At the GW (G0W0@r2SCAN) level, a neutral Te vacancy (site 3 of 3) in MgCd3SeTe3 (R3m) (32-atom cell) shows a calculated largest spacing between adjacent energy levels near the Fermi level of 1.313 eV and a calculated E_LUMO − E_HOMO of 1.313 eV.
According to GGA-PBEsol, LaCoBC (P4/nmm) has a vt (polycrystal) of 2.766 km/s and a Debye temperature from elastic wave velocities of 390.5 K.
At the r2SCAN+rVV10 level, Hf2TaS5Te (P1) shows an average DOS within approximately ±0.4 eV of the Fermi level of 0.327 states/eV per atom.
At the EAM (force field) level, Ni4Au2CuAg2 (C2/m) shows an atomic volume of 14.0 A^3/atom.
According to AM05, Mg3Se2S (Pm) (remark: doubtful: it includes the strain energy of another functional's geometry) has a mixing energy relative to MgSe and MgS in the R3m structure of 6.193 meV atom⁻¹.
According to BLYP, Al substituting for Fe in Sc2FePt (Fm-3m) (1 in 8) (remark: doubtful) has a total magnetization of the cell of 2.754 Bohr magnetons.
At the r²SCAN level, In_P^{0} (site 1 of 5) in ordered InP0.625As0.375 (P3m1) (periodic cell with 48 atoms) (remark: doubtful: the moment doesn't fit the electron count, so bands are partly filled on this k-mesh) shows a total magnetization of the cell of 1.556 Bohr magnetons and a maximum spin magnetic moment on a single atom of 0.223 Bohr magnetons.
According to r²SCAN, Cs4In2S5 (P-1) has a calculated largest spacing between adjacent energy levels near the Fermi level of 2.708 eV and a calculated E_LUMO − E_HOMO of 2.708 eV.
At the r²SCAN level, the (110) Co4Zn surface (I4/m) (7.8-Å-thick slab) shows a mean nearest-neighbor separation of 2.392 angstrom, a film thickness t from the outermost nuclear positions of 6.830 angstrom and a minimum distance between any two atoms of 2.335 angstrom.
According to SevenNet-l3i5 (machine-learned potential), Ni2Fe2CoPd2 (Pm) has an arithmetic mean of the Voigt and Reuss shear moduli of 56.78 GPa, a Hill-averaged Young's modulus of 154.6 GPa, a highest zone-center phonon frequency of the computed cell of 348.8 cm⁻¹, a mixing energy relative to Ni2Fe2Co3 and Ni2Fe2Pd3 in the R3m structure of 24.82 meV atom⁻¹, a Poisson's ratio (Hill) of 0.362 and a longitudinal sound speed in the polycrystalline material of 5.226 km/s.
According to r2SCAN+rVV10, a two-dimensional (2D) nanosheet of MnGeCl4 (C2/m) (1L nanosheet) has a conduction band minimum below the vacuum level of 3.66 eV.
At the SCAN+rVV10 level, Va_S^{0} (site 1 of 4) in Nb2WVS8 (Pmm2) (periodic cell with 24 atoms) shows an average DOS within approximately ±0.4 eV of the Fermi level of 0.505 states/eV per atom.